The (100) surface of Zr4RhGe [I422] (13.1 Å film) was studied in DFT-PBEsol, where its work function φ equals 3.3 eV.
A (001)-oriented surface of Ni-Cu-Sn compound NiCu2Sn4 [C2/m] (10.3 Å thick) was studied in r2SCAN+rVV10, where its work function φ equals 4.4 eV.
Within v2-sregTM, a (100)-oriented surface of Pd-Ni compound Pd13Ni2 [P-1] (9.3 Å thick) is found to have a work function φ of 4.9 eV.
A (100)-oriented surface of Co-Pd compound Co6Pd [I4/mmm] (5.1 Å thick) was studied in DFT-PBEsol (remark: doubtful: the cells may differ in a second way, such as a distortion that only some of them made, so their differences needn't come from the stated change), where its work function φ equals 4.6 eV.
A (001)-oriented surface of Co-Ga compound CoGa2 [Cmcm] (6.9 Å thick) was studied in DFT-HSE06, where its work function φ equals 4.4 eV.
Within DFT-PBEsol, a (100)-oriented surface of Y-Zn-Ga compound YZn2Ga2 [P4/nmm] (6.1 Å thick) (remark: doubtful: the cells may differ in a second way, such as a distortion that only some of them made, so their differences needn't come from the stated change) is found to have a work function φ of 3.9 eV.
Within HISS, a (001)-oriented slab of barium iridium arsenide BaIrAs2 (approximately 11 Å thick, indexed in the ordered unit cell, with Ru on the outermost Ir sites) is found to have a work function φ of 3.4 eV.
The (100) surface of Sr2Sb [I4/mmm] (12.4 Å film) was studied in r2SCAN+rVV10, where its work function φ equals 2.7 eV.